First-principles data

We ran SevenNet-0 (machine-learned potential) on HfN (F-43m) and found that its Debye temperature (elastic) is 238.8 K. As measured, HfN (B1, Fm-3m) has a Debye temperature of 421 K (calorimetric, computed per mole of metal atoms, not per mole of all atoms, low-temperature specific heat).
When antifluorite Mg2Sn (Fm-3m) is calculated with revPBE, the calculated bandgap is 0.0 eV. In experiments on it, the band gap is 0.33 eV (antifluorite, 0 K).
We ran DFT (PBE) on TaN (P63mc) and found that its theoretical density is 12.30 g/cm³, its mean NN distance is 1.979 Å, its a-axis lattice constant is 3.153 Å, its c-axis lattice parameter is 6.112 Å and its Ta-site bond length averaged over the 4 nearest neighbours is 2.081 Å. Experimentally, TaN (phase not stated) has a density of 13.7 g/cm³ (bulk).
When a nanosheet of GaS is calculated with DFT (PBE), the electron affinity χ is 3.9 eV.